First-principles data

formula; case; method; remark; E_t − E_v (0/-1), Si0.25Ge0.75 [eV]; E_t − E_v (0/-2), Si0.25Ge0.75 [eV]; E_t − E_v (-1/-2), Si0.25Ge0.75 [eV]
an O vacancy near the interface of SiO2 on relaxed Si0.25Ge0.75(001); 0.0 Å into the amorphous SiO2 from interface 1; HISS; "one site in one model; one charge is only metastable; the same calculation in HSE06 missed its lab check"; 3.69; 2.57; 1.46